Simulation summary

## gas-phase abstraction from SiCl(CH₃)₃ by CH₃ to form SiCl(CH₂)(CH₃)₂ and CH₄
transition-state theory with Eckart tunneling on PBE0-D3(BJ)//ωB97X-D3(BJ) results
log10 k at 100 °C (high-pressure limit, k in cm³ molecule⁻¹ s⁻¹): -17.0
log10 k at 200 °C (high-pressure limit, k in cm³ molecule⁻¹ s⁻¹): -16.2
log10 k at 300 °C (high-pressure limit, k in cm³ molecule⁻¹ s⁻¹): -15.7
log10 k at 400 °C (high-pressure limit, k in cm³ molecule⁻¹ s⁻¹): -15.2

## the gas-phase ligand exchange Ti(N(CH3)2)2Cl2 + SiH3N(CH3)2 → Ti(N(CH3)2)3Cl + SiH3Cl
transition-state theory with Eckart tunneling on PW6B95-D3(BJ)//ωB97X-D3(BJ) results
remark: not checked against measurements
log10 k at 100 °C (high-pressure limit, k in cm³ molecule⁻¹ s⁻¹): -24.9
log10 k at 200 °C (high-pressure limit, k in cm³ molecule⁻¹ s⁻¹): -23.2
log10 k at 300 °C (high-pressure limit, k in cm³ molecule⁻¹ s⁻¹): -22.2
log10 k at 400 °C (high-pressure limit, k in cm³ molecule⁻¹ s⁻¹): -21.4